DFT results

We ran GFN1-xTB (tight binding) on Ti2NbVN4 (R3m, no. 160) (under biaxial strain of +1.5% in the (10-10) plane) and found that its volume is 8.4 Å3/atom. When HfRhSi (P-62m, no. 189) is calculated with LAK, the volume is 16.0 Å3/atom. We ran PBE on MgHf2O5 (Cmcm, no. 63) and found that its theoretical band gap is 5.00 eV. We ran PET-MAD-S 1.6 (machine-learned potential) on Ta3V3GaGe (R3) (+1.5% biaxial strain in the (10-10) plane, other dimensions held) and found that its energy relative to the unstrained structure is 7.770 meV atom⁻¹ and its average in-plane stress (tensile positive) is 5.280 GPa. We ran r²SCAN on LaPbAlZrO6 (F-43m) (on the lattice of LaPbAlTiO6) and found that its mean distance to the closest neighbouring atom is 2.036 angstrom and its average distance from the Zr site to its 6 nearest neighbors is 2.022 angstrom. We ran WC on Zr2HfNb2N5 (R3m, no. 160) and found that its volume is 11.3 Å3/atom. When ZnSc2O4 spinel (under biaxial strain of +2% in the (001) plane) is calculated with rigid-ion Morse (force field), the energy relative to the unstrained structure is 7.070 meV atom⁻¹ and the average in-plane stress (tensile positive) is 4.670 GPa. When cubic HfO2 (Fm-3m) (at 9 GPa) is calculated with PBE, the harmonic average of the effective mass of holes over crystal directions is 0.730 m₀.